Formula & Symmetry & Theory & Remark & Result \\
\hline
ZnRuGa & #47 & GGA-PBEsol & - & ρ(300 K) 7.2 μΩ-cm \\
Ag3CeBi2 & P-3m1 & PET-OMat-S (machine-learned potential) & - & C11 103.5 GPa; C12 58.33 GPa; C13 43.91 GPa; C33 58.35 GPa; C44 2.69 GPa \\
BaCaIr2Ge6 & #38 & GGA-PBEsol & without LO-TO splitting & top zone-centre optical mode 254 cm⁻¹ \\
BaMgAl3 & #119 & HSE & - & cell volume per atom 25.1 Å³/atom \\